{"formula": "MgNbPt2", "sg": "P4/mmm", "xc": "WC", "DOS within ~0.2 eV of E_F [states/eV per atom]": 0.399}
{"formula": "Ta2NbWC4 (11-20) surface", "sg": "R3m", "case": "4.7-Å-thick slab", "xc": "PBEsol", "DOS within ~0.2 eV of E_F [states/eV per atom]": 0.565}
{"formula": "ordered Ba0.25Ca0.75Se", "sg": "Imma", "xc": "r²SCAN0", "calculated band gap [eV]": 3.89}
{"formula": "YPd2Si (10-10) surface", "sg": "P63/mmc", "case": "11.0-Å-thick slab", "xc": "HSE06", "calculated band gap [eV]": 0.00}
{"formula": "Cs4Cu3AgO4", "sg": "Fmm2", "xc": "MACE-MPA-0 (machine-learned potential)", "arithmetic mean of the Voigt and Reuss shear moduli [GPa]": 8.29, "aggregate Young's modulus Y (VRH) [GPa]": 22.22, "highest Gamma-point phonon wavenumber of the calculated cell [cm-1]": 574.2, "mixing energy relative to CsAgO and CsCuO in the I4/mmm structure [meV atom⁻¹]": -3.521, "Poisson's ratio (Voigt–Reuss–Hill average)": 0.340, "longitudinal wave speed c_L in a polycrystal [km/s]": 2.695}
{"formula": "NaP", "case": "(001) thin film, roughly 10 Å in thickness, outermost Na sites occupied by Li", "xc": "TASK", "valence band maximum below the vacuum level [eV]": 3.44}
{"formula": "NiCu2Al3", "sg": "P4/mmm", "xc": "HSE06", "DOS within ~0.4 eV of E_F [states/eV per atom]": 0.165}
{"formula": "ZrTi2GeO8 (0 1 0) surface", "sg": "Cmm2", "case": "9.9-Å-thick slab", "xc": "HSE06", "valence band maximum below the vacuum level [eV]": 8.07}
{"formula": "AgAl8 (0 0 1) surface", "sg": "I4/mmm", "case": "8.0-Å-thick slab", "xc": "r2SCAN", "DOS within ~0.2 eV of E_F [states/eV per atom]": 0.447}
{"formula": "Ca6MoO8", "sg": "Fm-3m", "case": "neutral O vacancy (6-fold site), 30-atom cell, from the pure elements", "xc": "r2SCAN", "defect formation energy [eV]": 7.13}
{"formula": "La6In2CO", "sg": "Fm-3m", "case": "P at the C position, 1 of 4 replaced", "xc": "r2SCAN", "DOS within ~0.4 eV of E_F [states/eV per atom]": 0.520}
{"formula": "ordered Ga0.75Al0.25P0.75As0.25", "sg": "Pmm2", "xc": "HSE06", "formation energy from the elements [eV/atom]": -0.54}